Simulation summary

(001) tetragonal Co8Al surface (I4/mmm, #139), 7.0 Å film
functional: PBEsol+DMFT
calculated band gap: 0.0 eV

SbSe2 (C2/m), sheet, 1 layer
functional: HSE06+D3
calculated band gap: 1.7 eV

(001) tetragonal Fe2Al surface (I41/amd, #141), 22.3 Å film
functional: DFT (LDA)
calculated band gap: 0.0 eV

monoclinic Bi5SbSe2Te7 (Cm, #8), ultrathin sheet, 2 layers
functional: HISS
calculated band gap: 1.0 eV